| Crystal | System | Theory | Remark | Result |
|---|---|---|---|---|
| gaseous SOF2 | name: thionyl fluoride | ωB97M-V without VV10//ωB97X-D3(BJ) | not checked against measurements | mean static electronic polarizability volume α′ 3.94 Å3 |
| bare α-Al2O3(0001) | Hf atom (in Cl2Hf; bonded to 2 Cl, and to 4 O of the surface) of the adsorbed product of the step HfCl3* → HfCl2* + Cl* (earlier: HfCl4 dissociates at its bond to Cl), coverage 0.73 per nm² | r²SCAN ΔSCF on r²SCAN+rVV10 geometries | not checked against measurements; the product may have lower forms; less sure for a transition metal in a compound | ΔBE(Hf 4f7/2) vs. gas-phase HfCl4 (reference Hf bonded to 4 Cl) -1.71 eV; Hf 4f7/2 initial-state shift vs. Hf bound to 4 Cl in HfCl4(g) -0.87 eV; final-state relaxation contribution to the Hf 4f7/2 chemical shift from hafnium bonded to 4 chlorine atoms in the free HfCl4 molecule -0.84 eV |
| amorphous In-Ga-Zn-O (In:Ga:Zn = 2:1:1) | In atom (bonded to 5 O at 2.06 to 2.29 Å), defect-free, quenched sample 5 | LAK on r²SCAN geometries | such values missed their lab check, which had only other elements; a learned potential made the glass | indium-115 quadrupolar coupling C_Q -202 MHz |
| electron-induced dipolar dissociation of gaseous ZrF3Cl into F⁻ and ZrF2Cl⁺ | - | CCSD(T)//ωB97X-D3(BJ) | not checked against measurements | E_th (thermochemical, 0 K) 11.27 eV |
| a-In-Zn-O (cation ratio In:Zn = 1:3) | O atom (bonded to 1 In and 3 Zn; 2.91 Å from the defect) at an O vacancy holding two H (charge 0; as two H on metals; the missing O was bonded to 2 In and 2 Zn; nearest metals Zn at 1.9 Å, Zn at 2.3 Å, In at 2.4 Å, In at 2.6 Å and Zn at 2.7 Å) | DFT (r2SCAN) | not checked against measurements; a learned potential made the glass; includes a lasting rearrangement of the glass; with the core hole its sign may differ | initial-state contribution to the O 1s binding energy shift from the average over O atoms in the defect-free film -0.12 eV; initial-state chemical shift of the O 1s XPS binding energy from the same atom's defect-free value -0.04 eV |
| alpha-cristobalite SiO2 (101) surface, single silanol coverage 4.9 /nm² | reaction O-Mo(NtBu)2(NMe2)* + H2O → O-Mo(NtBu)(NHtBu)(NMe2)(OH)* (addition across a double bond; following O-H* + Mo(NtBu)2(NMe2)2 → O-Mo(NtBu)2(NMe2)* + HNMe2; the grafted Mo is bonded to one O of the surface), 1.63 nm² cell | HSE06-D3(BJ)//r²SCAN+rVV10 | not checked against measurements | activation energy from the adsorbed state 1.15 eV; E_TS − E(separated reactants) 0.99 eV; energy barrier of the reverse step 0.72 eV; ΔE‡_overall, largest rise from any state to a subsequent one 1.15 eV |
| C replacing Si at the (110) twin boundary in NiSi with the MnP structure | one solute atom per 0.68 nm² | RPBE | not checked against measurements; the fracture surfaces are metastable | Rice-Wang strengthening energy per solute atom (positive = strengthening, negative = embrittling), solute in its most stable site on either fracture surface -0.97 eV |
| bare NiAl(110) | N atom (bonded to 2 C and Ti, and to Al of the surface; one of 2 alike) of intact adsorbed Ti(NMe2)4, coverage 1.08 per nm² | r²SCAN+rVV10 | - | bonded N–C distance 1.47 Å; bonded N–Ti distance 2.21 Å; length of the N-Al bond to the substrate 1.99 Å; height z (z = 0 at the top heavy atom of the adsorbate-free surface) 2.3 Å |
| gaseous tetrakis(diethylamido)hafnium (Hf(NEt2)4) | C atom (bonded to 2 H, N and C; one of 8 alike), isolated molecule | PBEsol ΔSCF on r²SCAN+rVV10 geometries | its lab check passed, but lacked some of these elements | carbon 1s ionisation energy referred to the vacuum level and calibrated against one measured line 290.62 eV; ΔBE(C 1s) vs. gas-phase CH4 (reference C bonded to 4 H) -0.22 eV |
| the gas-phase dissociative electron attachment e⁻ + CN → N + C⁻ | parent molecule: cyano radical | CCSD(T)//ωB97X-D3(BJ) | not checked against measurements | E_th (thermochemical, 0 K) 6.30 eV |
| monolayer H-terminated Si(110) (one H per top Si atom) after adsorbing 4.8 HCl molecules per nm² | 1.25 nm² cell | r²SCAN+rVV10 | a rebuilt layer, which a real surface needn't reach; this method missed its lab check on level shifts | VBM of the upper half of the slab vs. vacuum -5.69 eV; LUMO level of the upper half of the slab relative to vacuum -4.34 eV |
| fragmentation of a free NbBr molecule into atomic niobium and the Br⁻ anion upon electron capture | - | ωB97M-V//ωB97X-D3(BJ) | not checked against measurements | E_th (thermochemical, 0 K) 0.60 eV |
| H atom elimination from WHF upon gas-phase electron capture to leave the WF⁻ anion | - | CCSD(T)//ωB97X-D3(BJ) | not checked against measurements | E_th (thermochemical, 0 K) 1.72 eV |
| amorphous In-Ga-Zn-O (In:Ga:Zn = 1:3:2) | O atom (bonded to 1 In, 1 Ga and 2 Zn; 3.32 Å from the defect) at an O vacancy (charge +2; the missing O was bonded to 1 In, 1 Ga and 1 Zn; nearest metals In at 2.4 Å, Zn at 2.4 Å, Ga at 3.2 Å, Ga at 3.3 Å and In at 3.4 Å) | DFT (r2SCAN) | not checked against measurements; a learned potential made the glass; includes a lasting rearrangement of the glass; without the cell's charged background, about 0.2 eV higher per unit of positive charge; with the core hole its sign may differ | initial-state contribution to the O 1s binding energy shift from the average over O atoms in the defect-free film 0.37 eV; initial-state chemical shift of the O 1s XPS binding energy from the same atom's defect-free value 0.30 eV |
| gas-phase dissociation SiF(OEt) → Si(OEt) + F | - | ωB97M-V//ωB97X-D3(BJ) | not checked against measurements | BDE at 0 K 6.58 eV |
| wurtzite GaN with 8.33% Y on the cation sublattice | (0001) film at +2% biaxial strain, one quasi-random Ga44Y4N48 cell | DFT (r2SCAN) | not checked against measurements | lattice parameter a 3.304 Å; lattice parameter c 5.156 Å |